formula  symmetry  theory  result
Ga4PdPt3Y2  P-4m2  r2SCAN meta-GGA  states at the Fermi level per eV per atom of its element (Y 4d) 0.77; states at the Fermi level per eV per atom of its element (Pd 4d) 0.31; states at the Fermi level per eV per atom of its element (Pt 5d) 0.27; states at the Fermi level per eV per atom of its element (Ga 4s) 0.032; states at the Fermi level per eV per atom of its element (Ga 4p) 0.48
B6MoTa2  P6/mmm  r2SCAN meta-GGA  states at the Fermi level per eV per atom of its element (Ta 5d) 0.49; states at the Fermi level per eV per atom of its element (Mo 4d) 1.11; states at the Fermi level per eV per atom of its element (B 2p) 0.10
CoNi7Pt4  P-1  r2SCAN meta-GGA  states at the Fermi level per eV per atom of its element (Co 3d) 1.03; states at the Fermi level per eV per atom of its element (Ni 3d) 0.97; states at the Fermi level per eV per atom of its element (Pt 5d) 0.48
ordered SrMg1.5Cd0.5  R-3m  r2SCAN meta-GGA  states at the Fermi level per eV per atom of its element (Sr 4d) 1.18; states at the Fermi level per eV per atom of its element (Cd 4d) 0.006
Se6SnY3  Cmc21  r2SCAN+rVV10  states at the Fermi level per eV per atom of its element (Y 4d) 0.080; states at the Fermi level per eV per atom of its element (Sn 5s) 0.38; states at the Fermi level per eV per atom of its element (Sn 5p) 0.072; states at the Fermi level per eV per atom of its element (Se 4p) 0.13
CoScTi  P4/nmm  r2SCAN meta-GGA  states at the Fermi level per eV per atom of its element (Sc 3d) 1.41; states at the Fermi level per eV per atom of its element (Ti 3d) 1.23; states at the Fermi level per eV per atom of its element (Co 3d) 0.67
Ag2Ca3Sn  P4/mmm  r2SCAN meta-GGA  states at the Fermi level per eV per atom of its element (Ca 3d) 0.49; states at the Fermi level per eV per atom of its element (Ag 4d) 0.023; states at the Fermi level per eV per atom of its element (Sn 5s) 0.031; states at the Fermi level per eV per atom of its element (Sn 5p) 0.39
AsSc2Te  R3m  r2SCAN meta-GGA  states at the Fermi level per eV per atom of its element (Sc 3d) 1.01; states at the Fermi level per eV per atom of its element (As 4s) 0.003; states at the Fermi level per eV per atom of its element (As 4p) 0.042; states at the Fermi level per eV per atom of its element (Te 5s) 0.003; states at the Fermi level per eV per atom of its element (Te 5p) 0.044